[PBE] Cs2AgTaTe4 [Fddd]: heat of formation = -0.68 eV per atom
[r²SCAN+rVV10] CaSiAs2 [I-42d]: heat of formation = -0.70 eV per atom
[r2SCAN] KHg2 [Fd-3m]: heat of formation = -0.24 eV per atom; vs lab value: KHg2 (Imma): formation enthalpy -20 kcal/mol (298 K)
[r²SCAN+U+rVV10] Cs2MnAuF8 [P-1]: heat of formation = -2.44 eV per atom
[r²SCAN+rVV10] Ba3SnS4 [R3m]: heat of formation = -1.98 eV per atom
[r2SCAN] CaPdPo [F-43m]: heat of formation = -1.04 eV per atom
[r2SCAN] TcP [Pnma]: heat of formation = -0.63 eV per atom
[r²SCAN+rVV10] Ra2HgBr6 [Fm-3m]: heat of formation = -1.76 eV per atom